At the DD-RSH-CAM level, B on O's site in cubic SrTiO3 in Pm-3m shows a shortest B–O separation, defect charge +5 of 1.35 Å, a magnitude of the B displacement from its lattice site for defect charge +5 of 2.55 Å, a shortest B–Ti separation, defect charge -3 of 1.95 Å and a magnitude of the B displacement from its lattice site for defect charge -3 of 0.12 Å. At the DFT (r2SCAN) level, B on O's site in HfZrO4 in P-1 (an ordered alloy, on the 2i site with 1 Hf + 2 Zr + 1 O neighbours at a mean 2.20 Å) shows a shortest B–O separation, defect charge +5 of 1.45 Å, a magnitude of the B displacement from its lattice site for defect charge +5 of 2.04 Å, a shortest B–O separation, defect charge +1 of 1.53 Å, a magnitude of the B displacement from its lattice site for defect charge +1 of 1.38 Å, a shortest B–O separation, defect charge 0 of 1.48 Å and a magnitude of the B displacement from its lattice site for defect charge 0 of 1.18 Å. According to DFT (r2SCAN), B at the O position in HfO2 in P42/nmc has a shortest B–O separation, defect charge +5 of 1.46 Å, a magnitude of the B displacement from its lattice site for defect charge +5 of 2.21 Å, a shortest B–Hf separation, defect charge -3 of 2.10 Å and a magnitude of the B displacement from its lattice site for defect charge -3 of 0.26 Å. At the hybrid DFT (HSE06) level, B at the Al position in YAG (Y3Al5O12) (Wyckoff position 24d, coordinated by 4 O at an average distance of 1.77 Å) shows a shortest B–O separation, defect charge +2 of 1.40 Å, a magnitude of the B displacement from its lattice site for defect charge +2 of 0.42 Å, a shortest B–O separation, defect charge +1 of 1.48 Å and a magnitude of the B displacement from its lattice site for defect charge +1 of 0.19 Å.